Ga4SbPBi2 (I-4) / HSE06 / calculated band gap: 0.00 eV
SrLa2InN (P4/mmm) / BLYP / average DOS within approximately ±0.2 eV of the Fermi level: 0.607 states/eV per atom
CsKLi2Te2 (P-3m1) / PET-OMAD-S (machine-learned potential) / wavenumber of the lowest-lying optical phonon at the Brillouin zone centre (negative if imaginary): 45.57 cm-1
CdAsS2Br (C2/m) / LDA (remark: without LO-TO splitting) / highest phonon wavenumber at q = 0 (without LO–TO splitting): 346 cm-1
V6C3N (R3) / r2SCAN / D_calc: 5.875 g cm⁻³ / mean NN distance: 1.979 Å / cell length a: 5.024 Å / c-axis lattice parameter: 13.80 Å / mean bond length between the V site and its 4 nearest neighbours: 2.024 Å
HfTiCu (I4mm), -1.5% uniaxial strain along [100] / PET-OMat-S (machine-learned potential) / strain-induced change in total energy: 1.638 meV/atom / uniaxial stress (+ tensile, − compressive): -2.019 GPa
Rb3WO3F3 (R3) / optB88-vdW / volume: 19.0 Å^3/atom
K2MgSiS4 (I-42m) / r2SCAN / wavenumber of the lowest-lying optical phonon at the Brillouin zone centre (negative if imaginary): 85.75 cm-1 / ε∞ (isotropic average): 3.797 / orientationally averaged refractive index in the long-wavelength limit: 1.949 / double refraction (ne − no): 0.096